Computed values

When a Si atom (in a molecule with no bond to the surface; bonded to N and 3 C; one of 2 alike) of intact adsorbed SiMe3(NHSiMe3) on hydroxylated α-cristobalite SiO2(101) (single silanols, 4.9 OH/nm²) (surface concentration Γ = 0.61 nm⁻²) is calculated with PBEsol ΔSCF on r2SCAN+rVV10 geometries (remark: not checked against measurements), the core-level Si 2p3/2 binding-energy shift (relative to Si bonded to N and 3 C in gaseous SiMe3(NHSiMe3)) is 0.05 eV.

We ran PBEsol ΔSCF on r2SCAN+rVV10 geometries on a Si atom (bonded to H and 3 C) of intact adsorbed SiHMe3 on Ru(0001) surface with a 1/4 ML p(2×2) oxygen adlayer in hcp hollow sites (surface concentration Γ = 0.99 nm⁻²) (remark: not checked against measurements; at best metastable, as a reacted form is lower) and found that its core-level Si 2p3/2 binding-energy shift (relative to Si bonded to H and 3 C in gaseous SiHMe3, after adding the adsorbate-free surface's work function) is -0.41 eV.

We ran r2SCAN ΔSCF on r2SCAN+rVV10 geometries on a Si atom (in HISi; bonded to H and I, and to O and Ir of the surface) of reacted SiH2I2 (split into HISi (on Ir and O), OH (with O from the slab, with no bond to the surface) and I (on Ir)) on Ir(111) slab with a p(2×2) array of O adatoms in threefold fcc positions (¼ monolayer) (surface concentration Γ = 0.98 nm⁻²) (remark: not checked against measurements; other products may be lower) and found that its Si 2p3/2 CLS (reference: Si bonded to 2 H and 2 I in SiH2I2 gas, adsorbate-free surface WF added) is -1.97 eV, its initial-state term of the Si 2p3/2 BE shift against Si with bonds to 2 H and 2 I in SiH2I2 vapour, after addition of the work function of the surface without the adsorbate is 0.23 eV and its final-state (screening) part of the Si 2p3/2 shift (relative to Si bonded to 2 H and 2 I in gaseous SiH2I2, after adding the adsorbate-free surface's work function) is -2.20 eV.